Calculated properties

Formula	Space group	Functional	Remark	Formation energy per atom [eV atom⁻¹]
Hf2Zr2Si3Ge	Pm, monoclinic	PBE	doubtful: it includes the strain energy of another functional's geometry	-0.83
Sr2ZrSnO6	I4/m, tetragonal	PBE	doubtful: it includes the strain energy of another functional's geometry	-2.72